Calculated properties

- a-ZrTaNbOx (Zr:Ta:Nb = 50:28:22): r²SCAN+rVV10 (remark: a learned potential made the glass) density 5.98 g/cc
- a-BiTaZrOx (Bi:Ta:Zr = 65:21:14): r²SCAN+rVV10 (remark: a learned potential made the glass) density 8.148 g/cc, modulus of elasticity in tension 63.246 GPa, avg. CN of cations 5.693, average bond length 2.211 Å, formation energy E_f -2.133 eV atom⁻¹
- amorphous Al84Si16 oxide: r²SCAN+rVV10 (remark: a learned potential made the glass) density 3.01 g/cc
- a-ZrTaSiOx (Zr:Ta:Si = 38:36:26): r²SCAN+rVV10 (remark: a learned potential made the glass) density 5.383 g/cc, modulus of elasticity in tension 87.505 GPa, avg. CN of cations 5.321, average bond length 1.959 Å, formation energy E_f -3.201 eV atom⁻¹
- a-AlHfOx (Al:Hf = 72:28): r²SCAN+rVV10 (remark: a learned potential made the glass) density 5.448 g/cc, modulus of elasticity in tension 164.414 GPa, avg. CN of cations 5.167, average bond length 1.921 Å, formation energy E_f -3.371 eV atom⁻¹
- Ni–Si–B–P amorphous alloy (82 at.% Ni, 6 at.% Si, 6 at.% B and 6 at.% P): r²SCAN (remark: a learned potential made the glass) density 8.335 g/cc, average atomic coordination 11.983, average bond length 2.434 Å, formation energy E_f -0.140 eV atom⁻¹
- Fe–Co–B amorphous alloy (76 at.% Fe, 12 at.% Co and 12 at.% B): r²SCAN (remark: a learned potential made the glass) density 7.59 g/cc
- Co–Zr–Mo–B amorphous alloy (62 at.% Co, 9 at.% Zr, 6 at.% Mo and 23 at.% B): r²SCAN (remark: a learned potential made the glass) density 8.13 g/cc
- amorphous zirconium silicon oxide (Zr0.78Si0.22O2): r²SCAN+rVV10 (remark: a learned potential made the glass) density 4.811 g/cc, modulus of elasticity in tension 122.451 GPa, avg. CN of cations 5.850, average bond length 2.052 Å, formation energy E_f -3.490 eV atom⁻¹
- a-Ga–Ge–Sb–S (15 at.% Ga, 37 at.% Ge, 6 at.% Sb and 42 at.% S): a learned potential density 3.970 g/cc, total atom concentration 41.152 atoms/nm³, average coordination number Z 3.255
- W–Al–Si amorphous alloy (65 at.% W, 6 at.% Al and 29 at.% Si): r²SCAN (remark: a learned potential made the glass; some cells are partly ordered) density 14.1 g/cc
- amorphous tantalum hafnium oxide (Hf/(Ta+Hf) = 0.06): r²SCAN+rVV10 (remark: a learned potential made the glass) density 7.55 g/cc